Calculations on Na4TeO5 (space group #2) with PBE yield an enthalpy of formation of -1.55 eV per atom.
With HSE06, we obtain for a two-dimensional (2D) nanosheet of ordered W0.5Mo0.5S2 an electron affinity χ of 3.84 eV.
With r2SCAN, we obtain for a slab model of the (100) surface of ordered W0.5Mo0.5Si2 (~8 Å slab cut parallel to the {001} planes of the tetragonal parent structure) a vacuum work function of 4.60 eV.
With SevenNet-l3i5 (machine-learned potential), we obtain for zircon-type YAsO4 (space group I41/amd) a polycrystalline shear modulus in the Voigt-Reuss-Hill approximation of 52.24 GPa, an aggregate Young's modulus Y (VRH) of 137.4 GPa, an elastic tensor component C11 of 213.0 GPa, an elastic tensor component C12 of 39.97 GPa, an elastic tensor component C13 of 86.26 GPa and an elastic tensor component C33 of 296.2 GPa.
With PBE, we obtain for rock-salt HgS (space group Fm-3m) (remark: doubtful) a density of states within about 0.4 eV of the Fermi energy of 0.332 states/eV per atom.
With PBE+D3(BJ), we obtain for ordered WSe1.75Te0.25 (space group #156) a lattice parameter along the a axis of 3.303 Å and a c-axis lattice parameter of 25.79 Å.
Calculations on a slab model of the (010) surface of PtSi (slab thickness of about 7 Å) with PBEsol yield a density of states within about 0.2 eV of the Fermi energy of 0.380 states/eV per atom.
With PBE, we obtain for ordered Sc0.75In0.25N (space group #11) a lattice parameter along the a axis of 5.576 Å, a b-axis length of 3.239 Å, a c-axis lattice parameter of 10.70 Å, a calculated density of 5.328 g cm⁻³, a mean nearest-neighbour distance of 2.250 Å and a conventional unit-cell parameter β of 99.64 °.
Calculations on the (11-20) surface of C7Si (space group P3m1) (5.3 Å film) with PBEsol yield a vacuum work function of 4.50 eV.
With MS2, we obtain for a (1 1 0)-oriented surface of BC2N (space group #17) (thickness t = 10.2 Å) a calculated smallest valence-to-conduction band gap at the same k-point of 0.654 eV.
With PBE+D3, we obtain for Sb replacing Se (Sb_Se) in beta-AuSe (substitution level 1/18) (remark: doubtful: it includes the strain energy of another functional's geometry) an energy of substitution of 0.33 eV.
Calculations on a neutral N interstitial in Ga2NP (space group P3m1) (36-atom cell) with LDA yield a density of states within about 0.4 eV of the Fermi energy of 0.148 states/eV per atom.